Calculated properties

## ordered WS1.5Se0.5, 2D sheet, +1.5% uniaxial strain along the shortest lattice vector
DFT (LDA) results
hole effective mass m_h* harmonically averaged over directions: 0.420 m₀
E(ε) − E(0): 2.673 meV atom⁻¹
uniaxial membrane stress (negative in compression): 2.086 N/m

## SiO2 in P6222, +1% biaxial strain in the (0001) plane
optB88-vdW results
remark: doubtful
hole effective mass m_h* harmonically averaged over directions: 2.463 m₀